Calculated properties

Ga13 P5 Sb8 (I-4) was studied in HSE06, where its theoretical band gap equals 1.3 eV.
Lu1 Mg6 Na1 S8 (R-3m) was studied in HSE06, where its E_form equals -1.7 eV/atom.
The (311) surface plane of Heusler LiNi2Sn (no spin) was studied in r2SCAN, where its workfunction equals 4.1 eV.
Within r2SCAN, B9 Os1 Re3 Ru2 (P3m1) is found to have an elastic shear modulus of 245 GPa and an elastic modulus of 594 GPa.